Compound  Case  Method  Shortest Mn-Mn internuclear distance in the cluster [angstrom]  Nearest-neighbor distance to a surface O atom [angstrom]  Q_Bader of the cluster [e]  net spin magnetization of the cluster by Hirshfeld partitioning [Bohr magnetons]  Cluster adhesion energy referenced to the unrelaxed gas-phase cluster in its supported shape (positive means bound) [eV]
Mn_4/MgO(100) (clean surface)  lowest-energy structure lying parallel to the surface  r2SCAN+rVV10  2.60  2.12  -0.06  0.0  3.64